crystal; space group; theory; bulk modulus B [GPa]
LiLuTi2O6; R3; r2SCAN; 112